First-principles data

the aqueous conversion of [TiO(C3H3O4)(H2O)3]⁺ (distorted octahedral, singlet, ligand bound by 2 carboxyl O, protonated at carboxyl O) to [Ti(C3H3O4)(OH)2(H2O)3]⁺ (octahedral, singlet, ligand bound by 1 carboxyl O, protonated at carboxyl O) (balanced by liquid water; ligand, in any protonation state: malonate) was studied in PBE0-D3(BJ)/SMD//B3LYP-D4 with no outer waters (remark: not checked against measurements), where its ΔG°(25 °C) equals 0.4 kJ/mol.
the fifth transition state in the aqueous cleavage of the Si-O bond of SiF3-OSiH3 (a cluster model of SiO2) by NH2OH (by its O) (3 further explicit waters, etchant at 1 mol/L, associative path; at this point: H transfer) was studied in ωB97M-V/SMD//B3LYP-D4, where its Wiberg index of the scissile Si–O bond to the leaving group equals 0.47, its IAO partial charge of the central Si equals 1.92 e and its IAO-derived partial atomic charge on the O being displaced equals -0.93 e.